When the hcp Ru (10-13)[1-210] symmetrical tilt grain boundary containing P (dopant on Ru site, 2.25 dopant atoms/nm²) is calculated with r2SCAN, the shortest P-Ru distance is 2.36 Å, the Bader charge of the P solute is -0.26 e and the expansion normal to the boundary, relative to the clean one is -0.06 Å.